BaPb2P2 (P-3m1, No. 164) by PET-OMat-S (machine-learned potential) -> B0 30 GPa
InGaSeTe (P-6m2, No. 187), +1% isotropic strain within the (0001) plane by PBE+D3(BJ) -> strain-induced change in total energy 1.205 meV/atom, average in-plane normal stress (+ tensile, − compressive) 0.736 GPa